Simulation summary

Within PBE0-D3(BJ)//ωB97X-D3(BJ), vapor-phase SiF2 insertion into a bond of SiBr4 producing SiBr3SiBrF2 (remark: the same calculation in ωB97M-V missed its lab check on activation energies) is found to have an activation enthalpy at 298 K (from separated reactants, singlet path) of 38.4 kJ/mol. Within r2SCAN-D4//ωB97X-D3(BJ), the gas-phase reaction SiH(CH3)3 + CH3CH2OH → Si(CH3)3(OCH2CH3) + H2 (remark: the same calculation in ωB97M-V missed its lab check on activation energies) is found to have an activation enthalpy at 298 K (from separated reactants, singlet path) of 126.2 kJ/mol. the gas-phase ligand exchange Ru(acac)2(CO)2 + SiH2I2 → Ru(acac)I(CO)2 + SiH2IOC(CH3)(CHC(CH3)(O)) (acac: acetylacetonate) was studied in ωB97M-V//ωB97X-D3(BJ) (ωB97X-V for some structures) (remark: not checked against measurements), where its activation enthalpy at 298 K (from separated reactants, singlet path) equals 55.9 kJ/mol. the gas-phase protolysis SiCl4 + CH3SH → SiCl3SCH3 + HCl was studied in PBE0-D3(BJ)//ωB97X-D3(BJ) (remark: the same calculation in ωB97M-V missed its lab check on activation energies), where its activation enthalpy at 298 K (from separated reactants, singlet path) equals 107.2 kJ/mol. the gas-phase protolysis Pt(MeCp)(CH3)I2 + HI → Pt(MeCp)I3 + CH4 was studied in r2SCAN-D4//ωB97X-D3(BJ) (remark: the same calculation in ωB97M-V missed its lab check on activation energies), where its activation enthalpy at 298 K (from separated reactants, singlet path) equals 119.0 kJ/mol. Within ωB97M-V//ωB97X-D3(BJ) (ωB97X-V for some structures), the gas-phase protolysis Ni(dmap)2 + CH3OH → Ni(CH3O)(dmap) + Hdmap (Hdmap: 1-dimethylamino-2-propanol, dmap: 1-dimethylamino-2-propoxide) (remark: this method missed its lab check on activation energies; the saddle lies below the separated products; spin-contaminated) is found to have an activation enthalpy at 298 K (from separated reactants, singlet path) of 14.8 kJ/mol. Within CCSD(T)//ωB97X-D3(BJ), the gas-phase ligand exchange InCl3 + SiH(CH3)3 → InHCl2 + SiCl(CH3)3 (remark: not checked against measurements; its basis overbinds saddles with such heavy atoms, so the barrier is probably too low) is found to have an activation enthalpy at 298 K (from separated reactants, singlet path) of 48.3 kJ/mol. Within PW6B95-D3(BJ)//ωB97X-D3(BJ), the gas-phase reaction MoCl3F2 + HF → MoCl2F3 + HCl (remark: the same calculation in ωB97M-V missed its lab check on activation energies; the saddle lies below the separated products) is found to have an activation enthalpy at 298 K (from separated reactants, doublet path) of -3.0 kJ/mol. the gas-phase protolysis Ti(N(CH3)2)3Cp + HI → Ti(N(CH3)2)3I + CpH was studied in PW6B95-D3(BJ)//ωB97X-D3(BJ) (remark: the same calculation in ωB97M-V missed its lab check on activation energies; a far lower saddle may exist), where its activation enthalpy at 298 K (from separated reactants, singlet path) equals 92.5 kJ/mol. the gas-phase protolysis Al(CH3)3 + (CH3)2NNH2 → Al(CH3N(CH3)NH)(CH3)2 + CH4 was studied in PW6B95-D3(BJ)//ωB97X-D3(BJ) (remark: the same calculation in ωB97M-V missed its lab check on activation energies), where its activation enthalpy at 298 K (from separated reactants, singlet path) equals 10.6 kJ/mol. Within PBE0-D3(BJ)//ωB97X-D3(BJ), the gas-phase silylation MoO2I2 + Si2Cl6 → MoO2(SiCl3)I + SiCl3I (remark: not checked against measurements; a lower saddle may exist) is found to have an activation enthalpy at 298 K (from separated reactants, singlet path) of 217.9 kJ/mol. Within PW6B95-D3(BJ)//ωB97X-D3(BJ), the gas-phase protonolysis of the hfac ligand of Ir(hfac)(CO)2 by HCl, forming IrCl(CO)2 and Hhfac (Hhfac: hexafluoroacetylacetone (enol), hfac: hexafluoroacetylacetonate) (remark: the same calculation in ωB97M-V missed its lab check on activation energies; the saddle lies below the separated products) is found to have an activation enthalpy at 298 K (from separated reactants, singlet path) of 77.0 kJ/mol. Within PBE0-D3(BJ)//ωB97X-D3(BJ), the gas-phase insertion MoCp2Cl2 + SiH2 → Mo(SiH2Cl)Cp2Cl (remark: the same calculation in ωB97M-V missed its lab check on activation energies; spin-contaminated) is found to have an activation enthalpy at 298 K (from separated reactants, singlet path) of -56.1 kJ/mol. Within ωB97M-V//ωB97X-D3(BJ), the gas-phase oxygen transfer Ir(C2H4)(acac) + N2O → IrO(C2H4)(acac) + N2 (acac: acetylacetonate) (remark: this method missed its lab check on activation energies; strong spin-orbit coupling is left out; a far lower saddle may exist) is found to have an activation enthalpy at 298 K (from separated reactants, triplet path) of 63.2 kJ/mol. the gas-phase insertion RuOF4 + SiF2 → RuO(SiF3)F3 was studied in CCSD(T)//ωB97X-D3(BJ) (ωB97X-V for some structures) (remark: the same calculation in ωB97M-V missed its lab check on activation energies; its basis overbinds saddles with such heavy atoms, so the barrier is probably too low), where its activation enthalpy at 298 K (from separated reactants, singlet path) equals -5.3 kJ/mol. the gas-phase reaction Al(CH3O)(CH3)2 + CH3OH → Al(CH3O)2(CH3) + CH4 was studied in r2SCAN-D4//ωB97X-D3(BJ) (remark: the same calculation in ωB97M-V missed its lab check on activation energies), where its activation enthalpy at 298 K (from separated reactants, singlet path) equals -33.7 kJ/mol. Within PBE0-D3(BJ)//ωB97X-D3(BJ), the gas-phase reaction of Ir(Me-amd)(CO)2 with CH3CH2I by oxidative addition to form Ir(Me-amd)(C2H5)I(CO)2 (Me-amd: N,N'-dimethylacetamidinate) (remark: the same calculation in ωB97M-V missed its lab check on activation energies; backside and radical paths weren't searched) is found to have an activation enthalpy at 298 K (from separated reactants, singlet path) of 149.0 kJ/mol. the gas-phase protolysis Ti(CH3O)2F2 + CH3OH → Ti(CH3O)3F + HF was studied in PW6B95-D3(BJ)//ωB97X-D3(BJ) (remark: the same calculation in ωB97M-V missed its lab check on activation energies; the saddle lies below the separated products), where its activation enthalpy at 298 K (from separated reactants, singlet path) equals 19.7 kJ/mol. the gas-phase reaction GeCl(OCH3)3 + CH3OH → Ge(OCH3)4 + HCl was studied in ωB97M-V//ωB97X-D3(BJ) (remark: this method missed its lab check on activation energies), where its activation enthalpy at 298 K (from separated reactants, singlet path) equals 47.4 kJ/mol. the gas-phase reaction between RuOF4 and HI yielding the addition product Ru(OH)F4I was studied in PW6B95-D3(BJ)//ωB97X-D3(BJ) (remark: not checked against measurements; spin-contaminated), where its activation enthalpy at 298 K (from separated reactants, singlet path) equals 115.0 kJ/mol. Within PBE0-D3(BJ)//ωB97X-D3(BJ), the gas-phase reaction SiH2I2 + CH3CH2OH → SiHI2OCH2CH3 + H2 (remark: the same calculation in ωB97M-V missed its lab check on activation energies) is found to have an activation enthalpy at 298 K (from separated reactants, singlet path) of 98.5 kJ/mol. Within PW6B95-D3(BJ)//ωB97X-D3(BJ), the gas-phase oxidative addition Rh(C2H4)Cp + HF → RhH(C2H4)CpF (remark: the same calculation in ωB97M-V missed its lab check on activation energies) is found to have an activation enthalpy at 298 K (from separated reactants, singlet path) of 22.8 kJ/mol. Within PBE0-D3(BJ)//ωB97X-D3(BJ), the gas-phase reaction MoO2Cl2 + HBr → MoO2BrCl + HCl (remark: the same calculation in ωB97M-V missed its lab check on activation energies) is found to have an activation enthalpy at 298 K (from separated reactants, singlet path) of 39.2 kJ/mol. the gas-phase protolysis Rh(MeCp)(chd) + HI → Rh(chd)I + MeCpH (MeCpH: 1-methylcyclopentadiene, chd: 1,3-cyclohexadiene) was studied in ωB97M-V//ωB97X-D3(BJ) (remark: this method missed its lab check on activation energies; the saddle lies below the separated products), where its activation enthalpy at 298 K (from separated reactants, singlet path) equals 56.6 kJ/mol. the gas-phase reaction SiH2F2 + H2 → SiH3F + HF was studied in PBE0-D3(BJ)//ωB97X-D3(BJ) (remark: the same calculation in ωB97M-V missed its lab check on activation energies), where its activation enthalpy at 298 K (from separated reactants, singlet path) equals 227.1 kJ/mol. the oxidative addition reaction IrCl(CO)3 + CH3OH → IrH(CH3O)Cl(CO)3 in the gas phase was studied in PW6B95-D3(BJ)//ωB97X-D3(BJ) (remark: the same calculation in ωB97M-V missed its lab check on activation energies), where its activation enthalpy at 298 K (from separated reactants, singlet path) equals 175.0 kJ/mol. the gas-phase abstraction SiCl(CH3)3 + OH → SiCl(CH2)(CH3)2 + H2O was studied in PBE0-D3(BJ)//ωB97X-D3(BJ) (remark: the same calculation in ωB97M-V missed its lab check on activation energies), where its activation enthalpy at 298 K (from separated reactants, doublet path) equals -14.3 kJ/mol. the vapor-phase protonolysis of Ni(acac)2 with HI, yielding Ni(acac)I + 4-hydroxypent-3-en-2-one (Hacac: acetylacetone (enol), acac: acetylacetonate) was studied in PW6B95-D3(BJ)//ωB97X-D3(BJ) (ωB97X-V for some structures) (remark: the same calculation in ωB97M-V missed its lab check on activation energies; the saddle lies below the separated products; a ground state's spin is unsure), where its activation enthalpy at 298 K (from separated reactants, triplet path) equals -9.5 kJ/mol. Within CCSD(T)//ωB97X-D3(BJ), Al(CH3CH(CH3)O)(CH3)Cl + HCl → Al(CH3CH(CH3)O)Cl2 + CH4 (gas phase) (remark: the same calculation in ωB97M-V missed its lab check on activation energies) is found to have an activation enthalpy at 298 K (from separated reactants, singlet path) of 22.7 kJ/mol. Within PBE0-D3(BJ)//ωB97X-D3(BJ), the bimolecular gas-phase exchange RuHF4 + SiH4 → RuH2F3 + SiH3F (remark: not checked against measurements; spin-contaminated) is found to have an activation enthalpy at 298 K (from separated reactants, doublet path) of 97.2 kJ/mol. the bimolecular gas-phase exchange Ti(CH3)Cl3 + SiCl4 → TiCl4 + SiCl3CH3 was studied in PBE0-D3(BJ)//ωB97X-D3(BJ) (remark: not checked against measurements), where its activation enthalpy at 298 K (from separated reactants, singlet path) equals 132.8 kJ/mol. Within ωB97M-V//ωB97X-D3(BJ), the gas-phase insertion MoCp2Cl2 + SiF2 → Mo(SiClF2)Cp2Cl (remark: this method missed its lab check on activation energies; spin-contaminated) is found to have an activation enthalpy at 298 K (from separated reactants, singlet path) of 37.2 kJ/mol.